At the HSE06 ΔSCF on r²SCAN+rVV10 geometries level, a Si atom (in C2H6Si; bonded to 2 C, and to 2 O of the surface) of the adsorbed product of the step O-H* + O-SiMe2(NMe2)* → (O)2SiMe2* + HNMe2 (earlier: SiMe2(NMe2)2 binds at O-H and loses NMe2 as HNMe2) on non-crystalline SiO2 carrying 4.1 OH per nm² of surface (adsorbed at an areal density of 0.69/nm²) (remark: not checked against measurements; one small patch, and a learned potential made the glass; the surface is metastable, as it has a lower form; the product may have lower forms) shows a Si 2p3/2 BE shift vs. Si bonded to 2 N and 2 C in Me2Si(NMe2)2(g) of 1.73 eV.